| compound | system | theory | remark | adsorption energy for molecular (undissociated) adsorption, negative if favorable [eV] |
|---|---|---|---|---|
| non-crystalline SiO2 with 4.1 surface OH groups per square nanometer | bis(cyclopentadienyl)dimethylhafnium adsorbed on a full inhibitor layer of acetic acid (bound by AcOH + OH* → C2H3O2* + H2O; 3.4 per nm²), less one molecule per cell,, 1.45 nm² periodic slab model | ωB97M-V//r2SCAN+rVV10 | not checked against measurements; one patch of a glass that a learned potential made; the slab has a lower form | -0.89 |
| bare tungsten(110) | isopropoxodimethylaluminium adsorbed on a full inhibitor layer of butanethiol (bound by BuSH → C4H9* + S* + ½ H2; 2.7 per nm²), 1.48 nm² periodic slab model | r2SCAN+rVV10 | not checked against measurements | -0.75 |
| bare ruthenium(0001) | tricarbonyl(trimethylenemethane)ruthenium adsorbed on a full inhibitor layer of CF3COOH (bound by CF3COOH → C2O2F3* + ½ H2; 6.3 per nm²), 1.57 nm² periodic slab model | rev-vdW-DF2//r2SCAN+rVV10 | not checked against measurements | -0.27 |
| a-Si3N4 surface bearing 4.3 NH2 groups and 4.3 NH groups per nm² | Mo(CO)6 adsorbed on a full inhibitor layer of methanesulfonic acid (bound by MeSO3H + NH2* → CH3SO3* + NH3; 3.4 per nm²), 1.16 nm² periodic slab model | HSE06-D3(BJ)//r2SCAN+rVV10 | not checked against measurements; one patch of a glass that a learned potential made; the slab has a lower form | -0.71 |
| non-crystalline HfO2 with 6.7 surface OH groups per square nanometer | dimethylbis(methylcyclopentadienyl)hafnium adsorbed on a full inhibitor layer of acetic acid (bound by AcOH + OH* → C2H3O2* + H2O; 6.7 per nm²), less one molecule per cell,, 1.19 nm² periodic slab model | r2SCAN+rVV10 | not checked against measurements; one patch of a glass that a learned potential made | -0.80 |
| non-crystalline Al2O3 with 7.2 surface OH groups per square nanometer | Mo(CO)6 adsorbed on a full inhibitor layer of acetylacetone (enol) (bound by Hacac + OH* → C5H7O2* + H2O; 3.6 per nm²), 1.11 nm² periodic slab model | r2SCAN+rVV10 | not checked against measurements; one patch of a glass that a learned potential made; the slab has a lower form | -0.49 |
| bare TiN(100) | (benzene)(1,3-cyclohexadiene)ruthenium adsorbed, 1.16 nm² cell | RPBE//r2SCAN+rVV10 | not checked against measurements; the adsorbed molecule has a nearly broken bond | 1.20 |
| bare Cu(111) | (cyclopentadienyl)tris(dimethylamido)hafnium adsorbed on a full inhibitor layer of iodoethane (bound by EtI → C2H5* + I*; 2.7 per nm²), 1.48 nm² cell | rev-vdW-DF2//r2SCAN+rVV10 | not checked against measurements | -0.70 |